Simulation summary

(1 1 0)-oriented Heusler Pd2MnSn surface by r²SCAN (remark: on (110)) -> Ea(H2S(g) dissociative adsorption, r2SCAN) 0.00 eV
C4 Hf5 Pb2 (P-3m1) by r²SCAN -> net magnetic moment μ 0.00 μ_B/atom
O14 Re2 Ti5 (P2_1/c) by r²SCAN -> bulk modulus B 238 GPa
(5 1 1)-oriented Al2 Fe2 Mn1 surface (Cmmm) by r²SCAN -> vacuum work function 4.60 eV
Fe1 Rh3 Zn2 (P-3m1), neutral vacant Fe site by r²SCAN -> vacancy-induced change in total magnetic moment 4.59 μ_B
Lu4Sn3O12 (P-1) by r²SCAN -> formation enthalpy -2.92 eV per atom
Ag4 Be3 Ge3 Li2 S12 (Pc), Ga on the Ge site by the study of a defect (r2SCAN, against HSE06's band edges) -> E_form (mid-gap Fermi level, growth conditions favoring the defect) 0.06 eV
Ba2 Ce1 O6 Os1 (Fm-3m) by HSE -> calculated lowest direct bandgap 1.29 eV